First-principles data

[r2SCAN on r2SCAN+rVV10 geometries] β-Si3N4(0001) surface with 6.0 NH2 and 6.0 NH groups per nm², N atom (in C7H13HfN2; bonded to 2 C and Hf; accepting an H bond from N) of the adsorbed product of the step N-Hf(C5H5)(NMe2)2* + NH3 → N-Hf(C5H5)(NH2)(NMe2)* + HNMe2 (earlier: HfCp(NMe2)3 binds at N-H and loses NMe2 as HNMe2), at a coverage of 0.67/nm² (remark: the product may have lower forms): Bader charge of N (ground state) = -1.30 e, Bader charge of N (with the core hole, counting its charge) = -1.20 e, adsorbate's gain of Bader electrons with the core hole (which overstates the charge transfer) = 0.15
[r2SCAN meta-GGA] wurtzite GaN (P6_3mc, no. 186), pair made of the fluorine interstitial and the fluorine interstitial, charge -2, atom: N with 4 Ga at 1.87 to 2.05 Å, 2.5 Å from the defect: Bader charge of N (ground state) = -1.58 e, change in the Bader charge of N (from the perfect crystal) = 0.03 e
[r2SCAN on r2SCAN+rVV10 geometries] amorphous SiO2 with 4.1 Si-CH3 per nm², N atom (in a molecule with no bond to the surface; bonded to 2 C and Zr; one of 3 alike) of intact adsorbed ZrCp(NMe2)3, coverage 0.69 per nm² (remark: one small patch, and a learned potential made the glass): Bader charge of N (ground state) = -1.29 e, Bader charge of N (with the core hole, counting its charge) = -1.21 e, adsorbate's gain of Bader electrons with the core hole (which overstates the charge transfer) = 0.04